Computed values

Task: estimate the DFT-PBEsol result for CoFeAs2 [Pmn21] (+1.2% biaxial strain in the (001) plane).
Answer: average volume per atom 13 Å³/atom

Q: What does hybrid DFT (HSE06) give for a 2D sheet of ZrTiSe4 (remark: doubtful: the step to a band edge, which was taken from another method's bands, may not hold here)?
A: The electron affinity is 5.2 eV.